Simulation summary

tetragonal Ag2Sn (No. 139), (100) slab, d_slab = 9.1 Å / HISS+SOC / work function: 4.2 eV
tetragonal Ru3CoAl4 (No. 139), (100) slab, d_slab = 10.4 Å / DFT (r2SCAN) / work function: 4.8 eV
monoclinic Y3Sc7 (No. 12), (100) slab, d_slab = 8.3 Å / HISS / work function: 3.1 eV
Y2TeS (R3m), (11-20) surface, 5.9 Å film / DFT (r2SCAN) / work function: 3.1 eV
TiPt8, (100)-oriented film, approximately 8 Å thick, with Rh on the outermost Pt sites / DFT (r2SCAN) / work function: 4.4 eV
monoclinic V2CuGa (No. 11), (010) slab, d_slab = 4.7 Å / DFT (PBEsol) / work function: 4.1 eV
AuCu3-type YbIn3, (111) slab, d_slab = 7.9 Å / HISS / work function: 3.8 eV
tetragonal La5Ag4Al (No. 123), (110) slab, d_slab = 10.6 Å / hybrid DFT (HSE06) / work function: 2.8 eV
inverse Heusler Fe2CoAl, (110) slab, d_slab = 4.0 Å / optB88-vdW / work function: 4.6 eV
hexagonal Ho2O3, (0001) slab, d_slab = 11.5 Å / DFT (PBEsol) (remark: not the ground state) / work function: 5.0 eV; vs experiment: Ho2O3 (Ia-3): work function 2.3 eV (apparent (Richardson) work function, thermionic emission)
ThIrBi, (110)-oriented film, approximately 7 Å thick, with Y on the outermost Th sites / mBEEF / work function: 3.8 eV
Cs2RbNbOF5 (I4mm), (100) surface, 9.9 Å film / r2SCAN+D3(BJ)-ATM / work function: 1.7 eV